Computed values

## YLu2Au3 (P4/mmm)
r²SCAN results
density ρ: 12.92 g/cc
mean nearest-neighbour (NN) spacing: 3.042 Å
cell length a: 3.540 Å
c: 10.56 Å
average Lu-site bond length (14 nearest neighbors): 3.246 Å

## AuIn3Bi3 (I4mm, #107)
PET-OMAD-S (machine-learned potential) results
remark: doubtful: it relaxed to a cell whose proportions differ from the given one's by over 8%
ΔEf: 0.01 eV atom⁻¹